{"compound": "tetragonal TiRu5Al4", "space_group": "P4/mmm, #123", "method": "PET-OMAD-S (machine-learned potential)", "bulk modulus B [GPa]": 205}
{"compound": "trigonal Sb4TeSe3Br4", "space_group": "P3m1, #156", "method": "MACE-MPA-0+D3(BJ) (machine-learned potential)", "Voigt–Reuss–Hill shear modulus [GPa]": 9.70, "Young's modulus (Voigt–Reuss–Hill average) [GPa]": 25.18, "single-crystal elastic constant C11 [GPa]": 46.42, "single-crystal elastic constant C12 [GPa]": 22.57, "single-crystal elastic constant C13 [GPa]": 11.05, "single-crystal elastic constant C33 [GPa]": 22.30}